First-principles data

Calculations on the neutral point defect B_i in Au5Ag (Amm2) (Ag-rich limit, 36-atom supercell) with GGA-PBEsol (remark: doubtful) yield a defect formation energy of 1.22 eV.
With HSE, we obtain for a neutral S vacancy (next to 1 Hf and 2 V) in a sheet of Hf2VS4Te2 (27-atom cell, from the pure elements) (remark: doubtful: it includes the strain energy of another functional's geometry) a defect formation energy of 1.43 eV.
Calculations on the neutral point defect V_Sb (2-fold site) in Sb2SeTe2 (Pnma) (40-atom supercell, referenced to the pure elements) with GGA-PBEsol (remark: doubtful) yield a defect formation energy of 1.56 eV.
With vdW-DF3-opt1, we obtain for the neutral point defect Bi_Pd (site 7 of 7) in Pd14CuBi (Amm2) (32-atom supercell, referenced to the pure elements) (remark: doubtful: it includes the strain energy of another functional's geometry) a defect formation energy of -0.61 eV.
Calculations on the neutral point defect V_Sb (11-fold site) in Cs2Sb (Pnma) (Cs-rich limit, 48-atom supercell) with HSE (remark: doubtful: it includes the strain energy of another functional's geometry) yield a defect formation energy of 0.58 eV.
Calculations on the neutral point defect V_La in LaBiO3 (P21/c) (40-atom supercell, referenced to the pure elements) with GGA-PBEsol yield a defect formation energy of 8.66 eV.
With r²SCAN, we obtain for the neutral point defect As_P in ordered In0.25Al0.75P0.25As0.75 (Pmm2) (32-atom supercell, referenced to the pure elements) a defect formation energy of 0.15 eV.
With GGA-PBEsol, we obtain for the neutral point defect Au_Al in Au2Al (I41/amd) (Au-rich limit, 30-atom supercell) a defect formation energy of 0.19 eV.
Calculations on a neutral Rh vacancy in Rh6In3B2Sn2 (P-62m) (26-atom cell, from the pure elements) with HSE (remark: doubtful: it includes the strain energy of another functional's geometry) yield a defect formation energy of 2.29 eV.
With PET-OMat-S+D3(BJ) (machine-learned potential), we obtain for the neutral point defect V_S in Al2SSe2 (I41md) (30-atom supercell, referenced to the pure elements) a defect formation energy of 3.52 eV.
With r²SCAN, we obtain for a neutral Y-on-Sc antisite (site 1 of 3) in Y2Sc3InN6 (C2) (36-atom cell, from the pure elements) a defect formation energy of 0.51 eV.
With r²SCAN, we obtain for a neutral Al-on-P antisite (site 2 of 4) in Ga2AlNP2 (Cm) (36-atom cell, from the pure elements) a defect formation energy of 2.12 eV.
With HSE, we obtain for the neutral point defect Ba_i in Ba2TiSnO6 (Amm2) (30-atom supercell, referenced to the pure elements) (remark: doubtful: it includes the strain energy of another functional's geometry) a defect formation energy of 9.48 eV.
With HSE, we obtain for a neutral Ni vacancy in Ni2HfGe2 (I4/mmm) (25-atom cell, from the pure elements) (remark: doubtful: it includes the strain energy of another functional's geometry) a defect formation energy of 0.53 eV.